Calculated properties

## monoclinic TiIrO4 (Pc, monoclinic)
DFT (r2SCAN) results
E_form: -2.07 eV atom⁻¹

## rhombohedral chromium carbodiimide (Cr2(CN2)3) (R-3c, rhombohedral)
hybrid DFT (HSE06) results
calculated direct gap Eg^dir: 3.07 eV

## V2Mo3O12 (P21/c)
hybrid DFT (HSE06) results
calculated direct gap Eg^dir: 2.45 eV
calculated Eg^SOC: 2.45 eV

## tetragonal ordered Li2SrGe0.8Si0.2O4 (I-4, tetragonal)
DFT (r2SCAN) results
density ρ: 4.10 g/cm3
ΔE vs. competing phases: 8 meV/atom
atomization energy per atom: 5.07 eV atom⁻¹

## 4H-gallium arsenide (P63mc, hexagonal), (10-16) face
DFT-LDA results
surface formation energy: 0.87 J/m^2
measured: GaAs (F-43m): surface energy = 0.73 J/m² (single crystal, (110) face, indentation bend fracture)

## tetragonal CdZn2As2 (P42/nmc, tetragonal)
hybrid DFT (HSE06) results
calculated band gap Eg: 0.73 eV

## triclinic Ni11V8O32 (P-1, triclinic)
r²SCAN+U results
E_form: -1.84 eV atom⁻¹

## monoclinic LaYS4 (P21, monoclinic), (100) face, atoms: as cut, against: TiO2
r²SCAN+rVV10 results
semilocal ionisation potential IP = E_vac − EV: 5.22 eV
E_vac − E_CBM (semilocal DFT): 4.59 eV
barrier for electrons from rutile TiO2 without a hybrid: 0.75 eV
barrier for holes from rutile TiO2 without a hybrid: -2.34 eV
limiting barrier from rutile TiO2 without a hybrid: -2.34 eV

## hexagonal HfTa2B6 (P6/mmm, hexagonal), H in an interstitial position
DFT (PBEsol) results
H binding energy (one added atom): -2.24 eV
partial atomic volume of a single added H atom: 2.8 Å^3
M_tot(host cell + one H atom) − M_tot(host cell): 0.00 Bohr magnetons

## trigonal Zr5Cd2PbB8 (P3m1, trigonal)
DFT (r2SCAN) results
V/N: 13.5 Å³/atom

## Fe2Au (I41/amd)
DFT (r2SCAN) results
shear modulus: 50 GPa
Young's modulus: 135 GPa

## orthorhombic copper(I) perrhenate (CuReO4) (Pnma, orthorhombic)
hybrid DFT (HSE06) results
calculated band gap Eg: 1.83 eV